grumiplucite (HgBi2S4) [C2/m, no. 12] by G0W0@r2SCAN (with r2SCAN's spin-orbit coupling added) → calculated energy difference between the lowest direct and fundamental quasiparticle gaps (G₀W₀ including spin–orbit coupling) 0.00 eV